1. cubic Al5Co4Si3 [P-43m, cubic]: PBEsol+DMFT largest lasting moment of a d shell in the paramagnet 0.117 μB, largest instantaneous moment of a d shell 1.289 μB, mass enhancement of the quasiparticles 1.213
2. orthorhombic Pd2CaGeAs [Fmm2, orthorhombic]: PBEsol+DMFT largest lasting moment of a d shell in the paramagnet 0.012 μB, largest instantaneous moment of a d shell 0.702 μB, mass enhancement of the quasiparticles 1.016
3. gamma-Ni2SiO4, +3% biaxial strain in the (111) plane: PBEsol+DMFT largest lasting moment of a d shell in the paramagnet 1.892 μB, largest instantaneous moment of a d shell 1.921 μB
4. rhombohedral RhLiNa2Cl6 [R3, rhombohedral]: PBEsol+DMFT largest lasting moment of a d shell in the paramagnet 0.011 μB, largest instantaneous moment of a d shell 1.082 μB
5. Ti2Au4Ni2B [I4/mmm]: PBEsol+DMFT largest lasting moment of a d shell in the paramagnet 0.747 μB, largest instantaneous moment of a d shell 1.769 μB, mass enhancement of the quasiparticles 1.588
6. tetragonal PdTa5 [P4/mmm, tetragonal]: PBEsol+DMFT largest lasting moment of a d shell in the paramagnet 0.034 μB, largest instantaneous moment of a d shell 0.858 μB, mass enhancement of the quasiparticles 1.005
7. hexagonal Zn4NiY [P-6m2, hexagonal]: PBEsol+DMFT largest lasting moment of a d shell in the paramagnet 0.063 μB, largest instantaneous moment of a d shell 0.935 μB, mass enhancement of the quasiparticles 1.101
8. tetragonal PtCo2Ti [P4/mmm, tetragonal]: PBEsol+DMFT largest lasting moment of a d shell in the paramagnet 0.443 μB, largest instantaneous moment of a d shell 1.596 μB, mass enhancement of the quasiparticles 1.730
9. monoclinic Ru4As6BiP [Cm, monoclinic]: PBEsol+DMFT largest lasting moment of a d shell in the paramagnet 0.070 μB, largest instantaneous moment of a d shell 1.431 μB
10. FeIr7 [Fm-3m]: PBEsol+DMFT (remark: not the ground state) largest lasting moment of a d shell in the paramagnet 1.595 μB, largest instantaneous moment of a d shell 2.337 μB, mass enhancement of the quasiparticles 1.558
11. MoIr5 [Cmmm]: PBEsol+DMFT largest lasting moment of a d shell in the paramagnet 0.079 μB, largest instantaneous moment of a d shell 1.747 μB, mass enhancement of the quasiparticles 1.024
12. RuRh2Pt [I-4m2]: PBEsol+DMFT largest lasting moment of a d shell in the paramagnet 0.201 μB, largest instantaneous moment of a d shell 1.628 μB, mass enhancement of the quasiparticles 1.200